Calculated properties

| compound | space group | case | functional | theoretical E_g^dir [eV] |
|---|---|---|---|---|
| WSeTe | - | free-standing 2D crystal | HSE06@PBE | 1.989 |
| AlBiFe2O6 | R3 | on the lattice of TiBiFe2O6 | DFT (PBEsol) | 0.566 |